copper Σ = 11 (113) coincidence-site-lattice boundary containing boron by PBE → work of separation 3.02 J/m², segregation energy -1.08 eV per solute, segregation energy of the least bound solute -1.08 eV, boundary expansion 0.241 Å
B-type CoSi$_{2}$/Si (1/3 B in plane 0, doping 3 × 10²⁰ cm⁻³) by PBEsol → work of separation 3.22 J/m², Fermi level's depth in the slab's own bands 0.00 eV
Cu Σ5(210) GB + P by our DFT code (PBE) → work of separation 2.10 J/m², segregation energy -0.895 eV per solute, segregation energy of the least bound solute -0.895 eV
Cu Σ5(100) twist grain boundary co-doped with Ti and Zr by PBE → work of separation 2.66 J/m², segregation energy -0.886 eV per solute, segregation energy of the least bound solute -0.796 eV
Ca/MgS(3 ML)/InP(110) by PBEsol → work of separation 1.19 J/m²
TiC gate on 1.8 nm HfO$_{2}$ with a 0.7 nm SiO$_{2}$ interfacial layer, 3 N in the oxygen plane and 4 Ta in the plane of contact by PBEsol → work of separation 7.33 J/m²
MoC deposited on a bilayer of 2.4-nm-thick HfO$_{2}$ atop 0.7-nm-thick SiO$_{2}$, with 1 Al incorporated in the capping plane by PBE → work of separation 2.93 J/m²
TiN on 1.2 nm HfO2 and 0.5 nm SiO2, oxygen plane with 3 C by PBEsol → work of separation 8.79 J/m²
Σ5(210) Ag bicrystal with B and Y at the boundary by PBE → work of separation 1.52 J/m², segregation energy of the least bound solute -0.934 eV, boundary expansion 1.00 Å
TaC gate on 1.8 nm HfO$_{2}$ with a 0.7 nm SiO$_{2}$ interfacial layer and 3 N in the oxygen plane by PBEsol rigid separation → work of separation 7.13 J/m²
Cu Σ5(210) GB + O by VASP (PBEsol) → work of separation 2.46 J/m², segregation energy -1.61 eV per solute, segregation energy of the least bound solute -1.61 eV, boundary expansion 0.522 Å
Zr3Si5 on Si, 2/3 Ga in plane 1, doped to 2.5 × 10²⁰ cm⁻³ by our DFT code (LDA) → work of separation 2.95 J/m², Fermi level's depth in the slab's own bands 0.00 eV, log10 of the n-type contact resistivity -9.16 Ω cm², log10 of the p-type contact resistivity -8.78 Ω cm²